{"formula": "Ga2Al2AsSb3", "sg": "C2", "xc": "LAK", "remark": "doubtful: it includes the strain energy of another functional's geometry", "ΔHf [eV per atom]": -0.30}
{"formula": "Mg2OsGa3", "sg": "R-3m", "xc": "HSE06", "remark": "doubtful: it includes the strain energy of another functional's geometry", "ΔHf [eV per atom]": -0.23}
{"formula": "ZnTeSe2", "sg": "C2/m", "xc": "r2SCAN+D3(BJ)", "ΔHf [eV per atom]": -0.25}
{"formula": "AgMnSc2", "sg": "P4/mmm", "xc": "SevenNet-0 (machine-learned potential)", "ΔHf [eV per atom]": -0.17}
{"formula": "Co3W", "sg": "P4/mmm", "xc": "PBEsol", "ΔHf [eV per atom]": 0.07}
{"formula": "PbGe2SeTe2", "sg": "I4/mmm", "xc": "SOGGA11", "remark": "doubtful: it includes the strain energy of another functional's geometry", "ΔHf [eV per atom]": -0.24}
{"formula": "TlLiKAs", "sg": "R3m", "xc": "HSE06", "ΔHf [eV per atom]": -0.47}
{"formula": "Mg3CdTe4", "sg": "Pmm2", "xc": "r2SCAN", "ΔHf [eV per atom]": -0.93}
{"formula": "VTeS", "sg": "P2/m", "case": "spins ferromagnetic", "xc": "r2SCAN", "remark": "doubtful: it includes the strain energy of another functional's geometry", "ΔHf [eV per atom]": -0.74}
{"formula": "Cu3NaTe2", "sg": "R-3m", "xc": "PET-OMat-S (machine-learned potential)", "ΔHf [eV per atom]": -0.21}
{"formula": "SnZnCdMgS4", "sg": "I-4", "xc": "PET-OMAD-S (machine-learned potential)", "ΔHf [eV per atom]": -0.72}
{"formula": "AlGaNSb", "sg": "Pmc2_1", "xc": "WC", "ΔHf [eV per atom]": -0.36}
{"formula": "RuTaP", "sg": "Pnma", "xc": "HSE06", "remark": "doubtful: it includes the strain energy of another functional's geometry", "ΔHf [eV per atom]": -0.99}
{"formula": "Mo3NbHf2", "sg": "R-3m", "xc": "r2SCAN", "ΔHf [eV per atom]": -0.14}
{"formula": "Mg2STe", "sg": "P1", "xc": "PBEsol", "ΔHf [eV per atom]": -1.08}
{"formula": "PtBaTeS6", "sg": "P312", "xc": "PBEsol", "ΔHf [eV per atom]": -0.47}